Simulation summary

[r²SCAN] MgPdCuAu (space group Pmmm): bare Drude plasma energy = 5.82 eV, lowest principal unscreened plasma frequency = 4.73 eV, plasmonic figure of merit −ε′/ε″ at 633 nm = 0.90, opaque-surface solar absorptance α_sol = 32 %, visible light transmittance of a 10 nm film = 32 %, width of the hyperbolic region = 0.00 eV
[r²SCAN] CaCoNiB2 (space group I-4m2): bare Drude plasma energy = 4.11 eV, lowest principal unscreened plasma frequency = 3.80 eV, ħω of the lowest plasmon = 11.99 eV, plasmonic figure of merit −ε′/ε″ at 633 nm = 0.10, opaque-surface solar absorptance α_sol = 49 %, visible light transmittance of a 10 nm film = 34 %
[r²SCAN] Mg3NiPt2In3 (space group P-62m): bare Drude plasma energy = 5.33 eV, lowest principal unscreened plasma frequency = 4.90 eV, ħω of the lowest plasmon = 12.83 eV, plasmonic figure of merit −ε′/ε″ at 633 nm = 0.77, opaque-surface solar absorptance α_sol = 29 %, visible light transmittance of a 10 nm film = 27 %
[r²SCAN] ScZr2TiO (space group P4/mmm): bare Drude plasma energy = 2.91 eV, lowest principal unscreened plasma frequency = 2.53 eV, ħω of the lowest plasmon = 8.70 eV, plasmonic figure of merit −ε′/ε″ at 633 nm = 0.08, opaque-surface solar absorptance α_sol = 41 %, visible light transmittance of a 10 nm film = 24 %
[r²SCAN] BaMgAu2Ga2 (space group P-3m1): bare Drude plasma energy = 5.04 eV, lowest principal unscreened plasma frequency = 1.08 eV, ħω of the lowest plasmon = 9.40 eV, plasmonic figure of merit −ε′/ε″ at 633 nm = 0.01, opaque-surface solar absorptance α_sol = 41 %, visible light transmittance of a 10 nm film = 33 %
[r²SCAN] LuPd2Si (space group Pnma): bare Drude plasma energy = 2.69 eV, lowest principal unscreened plasma frequency = 2.24 eV, ħω of the lowest plasmon = 16.10 eV, opaque-surface solar absorptance α_sol = 47 %, visible light transmittance of a 10 nm film = 25 %, width of the hyperbolic region = 0.00 eV
[r²SCAN] Hf2Si (space group P63/mmc): bare Drude plasma energy = 2.63 eV, lowest principal unscreened plasma frequency = 2.15 eV, ħω of the lowest plasmon = 18.01 eV, opaque-surface solar absorptance α_sol = 40 %, visible light transmittance of a 10 nm film = 21 %, width of the hyperbolic region = 0.00 eV
[r²SCAN] MgTaCo4 (space group F-43m): bare Drude plasma energy = 3.28 eV, ħω of the lowest plasmon = 16.07 eV, plasmonic figure of merit −ε′/ε″ at 633 nm = 0.18, opaque-surface solar absorptance α_sol = 37 %, visible light transmittance of a 10 nm film = 21 %, absorptive part ε2 of the interband dielectric function averaged from 800 to 2500 nm = 54
[r²SCAN] Ba2Ni4Ga3Si (space group P-4m2): bare Drude plasma energy = 4.22 eV, lowest principal unscreened plasma frequency = 2.70 eV, ħω of the lowest plasmon = 11.57 eV, plasmonic figure of merit −ε′/ε″ at 633 nm = 0.56, opaque-surface solar absorptance α_sol = 40 %, visible light transmittance of a 10 nm film = 37 %
[r²SCAN] Y5AgGa4 (space group P4/mmm): bare Drude plasma energy = 3.01 eV, lowest principal unscreened plasma frequency = 1.89 eV, ħω of the lowest plasmon = 13.24 eV, plasmonic figure of merit −ε′/ε″ at 633 nm = 0.11, opaque-surface solar absorptance α_sol = 40 %, visible light transmittance of a 10 nm film = 18 %
[r²SCAN] Sr4AgAuN (space group Cmcm): bare Drude plasma energy = 2.67 eV, lowest principal unscreened plasma frequency = 2.35 eV, ħω of the lowest plasmon = 6.46 eV, opaque-surface solar absorptance α_sol = 54 %, visible light transmittance of a 10 nm film = 56 %, width of the hyperbolic region = 0.00 eV
[r²SCAN] Mg4Ga5 (space group C2/m): bare Drude plasma energy = 5.98 eV, lowest principal unscreened plasma frequency = 5.28 eV, ħω of the lowest plasmon = 13.23 eV, plasmonic figure of merit −ε′/ε″ at 633 nm = 0.55, opaque-surface solar absorptance α_sol = 24 %, visible light transmittance of a 10 nm film = 9 %
[r²SCAN] TiHg2Cd (space group P4/mmm): bare Drude plasma energy = 5.49 eV, lowest principal unscreened plasma frequency = 5.26 eV, ħω of the lowest plasmon = 11.29 eV, opaque-surface solar absorptance α_sol = 42 %, visible light transmittance of a 10 nm film = 27 %, width of the hyperbolic region = 0.00 eV
[r²SCAN] Pt4Cu15Au (space group P4/mmm): bare Drude plasma energy = 6.23 eV, lowest principal unscreened plasma frequency = 6.06 eV, plasmonic figure of merit −ε′/ε″ at 633 nm = 0.65, opaque-surface solar absorptance α_sol = 31 %, visible light transmittance of a 10 nm film = 27 %, width of the hyperbolic region = 0.00 eV
[r²SCAN] ScPd2Al (space group P6_3/mmc): bare Drude plasma energy = 5.04 eV, lowest principal unscreened plasma frequency = 4.15 eV, ħω of the lowest plasmon = 12.50 eV, plasmonic figure of merit −ε′/ε″ at 633 nm = 0.25, opaque-surface solar absorptance α_sol = 40 %, visible light transmittance of a 10 nm film = 45 %
[r²SCAN] ZrNi2Ge3 (space group I4/mmm): bare Drude plasma energy = 3.72 eV, lowest principal unscreened plasma frequency = 2.33 eV, ħω of the lowest plasmon = 17.77 eV, opaque-surface solar absorptance α_sol = 44 %, visible light transmittance of a 10 nm film = 20 %, width of the hyperbolic region = 0.00 eV